{"compound": "CaAl2S2Se2", "space_group": "Cccm", "system": "neutral S-on-Se antisite, 56-atom supercell", "method": "HSE06 hybrid DFT", "mean outward NN displacement Δr around the defect [Å]": -0.046, "largest atomic shift in the host crystal [Å]": 0.062}
{"compound": "Ca3PdIn3Ge2", "space_group": "P-62m", "system": "(10-10) surface, 18.9 Å film", "method": "GAM", "remark": "doubtful", "DOS within ~0.2 eV of EF [states/eV per atom]": 0.470}
{"compound": "Ru2CoAl2", "space_group": "I4/mmm", "system": "(001) slab, t_film = 21.1 Å", "method": "HSE06 hybrid DFT", "calculated bandgap energy [eV]": 0.00}
{"compound": "PbSn5Te6", "space_group": "C2/m", "system": "(010) surface, 6.7 Å film", "method": "SCAN", "electron work function [eV]": 4.55}
{"compound": "Cd2Hg2ZnS5", "space_group": "Cm", "system": "neutral Cd-on-Hg antisite (site 1 of 2), 50-atom supercell", "method": "DFT (PBEsol)", "calculated largest gap near EF [eV]": 0.488, "calculated HOMO-LUMO gap [eV]": 0.488}
{"compound": "Pd2Si", "space_group": "P31m", "system": "Au incorporated on the Pd sublattice (4-fold site), sublattice concentration 1/18", "method": "r2SCAN+rVV10", "substitution energy [eV]": 1.16}
{"compound": "SrRuP", "space_group": "P4/nmm", "system": "neutral Sr vacancy, 24-atom supercell", "method": "optB88-vdW", "DOS within ~0.4 eV of EF [states/eV per atom]": 0.565}
{"compound": "ZrCd", "space_group": "P4/nmm", "system": "(101) slab, t_film = 8.7 Å", "method": "r2SCAN meta-GGA", "mean NN distance [Å]": 3.039, "extent of the slab's atomic coordinates along the surface normal [Å]": 7.429, "smallest interatomic separation [Å]": 2.967}
{"compound": "UCuAs2", "space_group": "P4/nmm", "system": "Ag incorporated on the Cu sublattice, sublattice concentration 1/8", "method": "HSE06 hybrid DFT", "remark": "doubtful: it includes the strain energy of another functional's geometry", "substitution energy [eV]": 0.47}
{"compound": "Hf2B3", "space_group": "Cmcm", "system": "(100) surface, 6.9 Å film", "method": "HSE06 hybrid DFT", "DOS within ~0.2 eV of EF [states/eV per atom]": 0.405}
{"compound": "Na3Ba3As2Bi", "space_group": "P-62m", "system": "(10-10) slab, t_film = 21.2 Å", "method": "r2SCAN meta-GGA", "electron affinity [eV]": 1.46}
{"compound": "NaCuF3", "space_group": "Pnma", "method": "DFT (PBEsol)", "remark": "doubtful: it relaxed to a cell whose proportions differ from the given one's by over 8%", "θD^el [K]": 382.1}
{"compound": "AuAg2S2", "space_group": "I4/mmm", "method": "r2SCAN meta-GGA", "DOS within ~0.4 eV of EF [states/eV per atom]": 0.218}
{"compound": "CaMg5Sn6", "space_group": "C2/m", "method": "HSE06 hybrid DFT", "DOS within ~0.4 eV of EF [states/eV per atom]": 0.368}
{"compound": "Ta2CSi", "space_group": "P63/mmc", "method": "r2SCAN meta-GGA", "DOS within ~0.4 eV of EF [states/eV per atom]": 0.314}
{"compound": "TiMnRhGe", "space_group": "F-43m", "method": "r2SCAN meta-GGA", "remark": "without LO-TO splitting", "highest phonon wavenumber at q = 0 (without LO–TO splitting) [cm-1]": 266}